Computed values

Compound & Theory & Remark & E_d (hopping, second easiest direction) [eV] \\
\hline
single adatom of Mo on Ta(110) with one quarter of its top-layer sites taken by Bi & r2SCAN+rVV10 & not checked against measurements; the adatom is metastable, as it's lower once it enters or rearranges the surface; it may sink or react before it hops; a lower route may have been missed; the adatom is partly embedded, or the surface buckles under it; probably depends on the cell's size; the added element's arrangement is assumed & 1.127 \\
single Ir adatom on Si(100)-(2×1):Cl (1 Cl per Si dimer atom) & rev-vdW-DF2 & the same calculation in r2SCAN+rVV10 missed its lab check on barriers; the adatom is metastable, as it's lower once it enters or rearranges the surface; it may sink or react before it hops; it lies within the top layers, so is no ordinary adatom & 1.620 \\